Computed values

Within r2SCAN meta-GGA, an atomically thin sheet of MoW2S5Se in Cm, monoclinic (2 ML) (remark: doubtful) is found to have a valence band maximum below the vacuum level of 5.6 eV. Within r2SCAN meta-GGA, TaMoO4 in P-421m, tetragonal is found to have a density of states within about 0.4 eV of the Fermi energy of 0.374 states/eV per atom. Within RPBE+D3, the (11-20) face of CdSiCS in P3m1, trigonal (thickness t = 10.0 Å) (remark: doubtful: it includes the strain energy of another functional's geometry) is found to have a specific surface energy of 0.4 J/m^2. VTiO4 in Pmn21, orthorhombic was studied in HSEsol, where its maximum local spin moment equals 0.974 μ_B. Within PBE+D3(BJ), a sheet of TiSnSe4 in C2/m (3 layers) is found to have a work function Φ of 5.7 eV. A neutral native chlorine interstitial (Cl(i)) in ordered Ba0.5Sr0.5Cl2 in P4/mmm, tetragonal (24-atom host supercell, chemical potentials taken from the elemental phases) was studied in MACE-MPA-0 (machine-learned potential), where its formation energy equals -0.2 eV. Within MACE-MPA-0+D3(BJ) (machine-learned potential), a sheet of MoSeTe in R3m (3 layers) is found to have an energy of cleavage of 0.6 J/m^2. Within PET-OMat-S (machine-learned potential), a neutral C-on-Si antisite in NbSiC2 in P63mc (32-atom cell, from the pure elements) is found to have a formation energy of 4.1 eV. InSiGeNbO8 in I-4m2, tetragonal was studied in SevenNet-l3i5+D3(BJ) (machine-learned potential), where its V/N equals 11 A^3/atom. Carbon replacing nitrogen (C(N)) (site 3 of 3) in Sc5GaN6 in P-3m1, trigonal (x_C = 16.7%) was studied in DFT-LDA (remark: doubtful), where its M_tot per cell equals 0.190 μ_B and its maximum local spin moment equals 0.073 μ_B. alpha-NaFeO2-type HfSrN2 was studied in PET-MAD-S 1.6 (machine-learned potential), where its V/N equals 14 A^3/atom. Within DFT (PBEsol), a neutral La-on-Nb antisite (site 2 of 2) in LaYNb2O8 in C2 (24-atom cell) is found to have a calculated largest eigenvalue gap in the neighborhood of the Fermi level of 3.525 eV and a calculated HOMO-LUMO gap of 0.000 eV. NiFeB2 in Pmn21, orthorhombic was studied in DFT (PBE), where its density of states within about 0.4 eV of the Fermi energy equals 0.479 states/eV per atom. Within PET-OMAD-S (machine-learned potential), an atomically thin sheet of ordered HfSe1.5S0.5 is found to have a formation energy of -1.4 eV atom⁻¹. Sc2TaNbO8 in Immm was studied in r2SCAN meta-GGA, where its V/N equals 12 A^3/atom. The (0 1 0) face of BaPI in Cc, monoclinic (thickness t = 12.7 Å) was studied in DFT (PBE) (remark: doubtful: the cells may differ in a second way, such as a distortion that only some of them made, so their differences needn't come from the stated change), where its electron affinity (EA) equals 3.9 eV. Within MACE-MPA-0 (machine-learned potential), the (001) surface of Nb3Mo4 in C2/m (21.3 Å film) is found to have a specific surface energy of 2.8 J/m^2. Within PBE+D3(BJ), the (1 0 0) face of GaLiS2 in Pna21, orthorhombic (thickness t = 16.4 Å) is found to have a valence band maximum below the vacuum level of 6.1 eV. The (0 1 0) face of NiPdGeSi in Pmn21, orthorhombic (thickness t = 11.5 Å) was studied in DFT (PBE), where its density of states within about 0.2 eV of the Fermi energy equals 0.542 states/eV per atom. The (1 0 0) face of monoclinic Ga2O3 (thickness t = 11.8 Å) was studied in DFT-LDA, where its valence band maximum below the vacuum level equals 7.3 eV. Within rVV10, an atomically thin sheet of 3R-MoS2 in R3m, rhombohedral (4 ML) (remark: doubtful) is found to have an electron affinity (EA) of 4.5 eV. In the lab, MoS2 (P63/mmc) shows an electron affinity of 4 eV. Within r2SCAN meta-GGA, SiGe5N8 in Pm is found to have a V/N of 12 A^3/atom. Within DFT (PBEsol), aluminum replacing gallium (Al(Ga)) in GaInSc2O6 in R3, rhombohedral (1/4 substitution) is found to have an a of 5.276 angstrom, a length of lattice vector c of 14.11 angstrom, an average distance from the dopant site to its 6 nearest neighbors of 1.959 angstrom and a per-atom volume change ΔV/V_0 of -0.774 %. Within PBE+D3(BJ), HfSiTe4 in Cmc21, orthorhombic is found to have a V/N of 27 A^3/atom. Within r2SCAN meta-GGA, the (1 0 0) face of AlGa2AsSb2 in Imm2, orthorhombic (thickness t = 8.6 Å) is found to have a specific surface energy of 0.6 J/m^2. Within DFT-LDA, pyrite PdSe2 is found to have an a of 6.103 angstrom. An atomically thin sheet of ordered Sn0.5Ge0.5Se2 in P2/m, monoclinic (3 ML) was studied in DFT-LDA (remark: doubtful), where its work function Φ equals 6.0 eV. Within MACE-MPA-0 (machine-learned potential), the (1 0 0) face of NiCoSi4 in Pmmn, orthorhombic (thickness t = 3.8 Å) is found to have a specific surface energy of 1.5 J/m^2. Within optB88-vdW, the (0 0 1) face of tetragonal WBaO4 (thickness t = 6.5 Å) is found to have a valence band maximum below the vacuum level of 6.7 eV. Within DFT (PBE), a neutral carbon-site vacancy (V(C)) (site 4 of 6) in TaSiC2 in P3m1, trigonal (supercell size: 36 atoms) is found to have a density of states within about 0.4 eV of the Fermi energy of 0.308 states/eV per atom. Within DFT (PBE), a sheet of CdSbSe3 is found to have a valence band maximum below the vacuum level of 5.7 eV. Zn8Cd2TeS5Se4 in Pm, monoclinic was studied in DFT-LDA, where its average bond length from S to its 4 closest atoms equals 2.386 angstrom and its average bond length from Te to its 4 closest atoms equals 2.590 angstrom.